Calculations on As2FeRhSr (100) in I-4m2 (thickness t = 7.9 Å) with r2SCAN+rVV10 yield a vacuum work function of 3.9 eV.
With MACE-MPA-0 (machine-learned potential), we obtain for Zn substituting for Au in Pd2NiAu in P4/mmm (1 in 8) an energy of substitution of -0.9 eV.
Calculations on the (11-20) surface of TiVC in R3m (4.5 Å film) with v2-sregTM yield an electronic density of states near the Fermi level (within about 0.2 eV) of 0.913 states/eV per atom.
Calculations on silicon substituting for cobalt in AlCoMn2 in F-43m (1 in every 8 substituted) with PBEsol+DMFT yield a maximum PM-phase persistent d-shell moment of 3.276 μ_B and a largest instantaneous d-shell magnetic moment of 3.502 μ_B.
With GGA-PBEsol, we obtain for phosphorus substituting for indium in wurtzite indium(III) nitride in P63mc (1 in every 24 substituted) an energy of substitution of -0.4 eV.
With LAK, we obtain for vanadium substituting for tungsten in Mg3N4W in Pmn21 (1 in every 4 substituted) a calculated largest energy gap near the Fermi level of 3.400 eV and a calculated highest occupied to lowest unoccupied eigenvalue gap of 0.085 eV.
With SOGGA11, we obtain for a neutral zirconium antisite on the tin site (site 3 of 5) in Ni5ScSn5Zr4 in R3m (45 atoms per supercell) (remark: doubtful: the average over energy may be far from the value at the Fermi level itself, and can even change the other way) an electronic density of states near the Fermi level (within about 0.4 eV) of 0.442 states/eV per atom.
Calculations on Ba4Zn2BiSb3 in Cm with r²SCAN yield a formation energy per atom of -1.0 eV per atom.
Calculations on scandium monoselenide (ScSe) in P-6m2 with r2SCAN+rVV10 yield a formation energy per atom of -1.8 eV per atom.
Calculations on a (0001)-oriented film of titanium digermanide (TiGe2) (approximately 11 Å thick, with Ta on the outermost Ti sites) with GGA-PBEsol yield a vacuum work function of 4.3 eV.
With BEEF-vdW, we obtain for NbPtSi (010) in Pnma (thickness t = 3.8 Å) an electronic density of states near the Fermi level (within about 0.2 eV) of 0.744 states/eV per atom.
Calculations on FrGaS2 (001) in C2/c (thickness t = 5.4 Å) with HSE yield an ionisation energy of 5.5 eV.